Within LDA, a neutral V_Sr center in Sr-Mg-Cu compound SrMgCu2 (P63/mmc, hexagonal) (32-atom supercell, elemental reference states) (remark: doubtful: it includes the strain energy of another functional's geometry) is found to have a formation energy of 2.79 eV. A neutral V_W center (site 1 of 5) in W-Mo-Ir-Cu compound W5MoIr5Cu (Pm, monoclinic) (24-atom supercell, elemental reference states) was studied in vdW-DF-C09 (remark: doubtful: it includes the strain energy of another functional's geometry), where its formation energy equals 3.73 eV.